Calculated properties

Formula  Space group  System  Functional  Calculated bandgap energy [eV]  measured
BaCaCdPAs  Cmc2₁  -  HSE12s  1.47  -
potassium hexafluoroarsenate(V)  R3̄m  (112̄0) face, 11.2 Å film  hybrid DFT (HSE06)  8.16  -
Ir₂In₃  P3̄m1  (0001) face, 16.5 Å film  hybrid DFT (HSE06)  0.00  -
ordered Sn₀.₅Ge₀.₅S₀.₅Te₀.₅  Pm  2D sheet, 1 layer  HISS  0.85  -
Pt₃AgAuCu₂  P1  -  DFT-PBEsol  0.00  -
HfTi7N4  Imm2  -  r2SCAN+SOC  0.00  -
NbW2Mo4  I4mm  (110) surface, 11.1 Å film  DFT-PBEsol  0.00  -
Sc3Ir2Ga4  C2/m  (110) surface, 7.8 Å film  SOGGA  0.00  -
elemental selenium  Cmcm  (100) face, 12.4 Å film  HSEsol  0.00  bulk Se (hexagonal, P3121): band gap 1.74 eV (300 K, direct)
ordered MgS₀.₅Te₀.₅  I4̄2d  -  hybrid DFT (HSE06)  3.39  -
CsNaMgO₂  C2/c  -  DFT-PBEsol  3.12  -
β-wolfram  -  (311) face, 5.9 Å film  DFT-PBEsol  0.00  bulk W (β, Pm-3n): band gap 0 eV (a metal, no gap)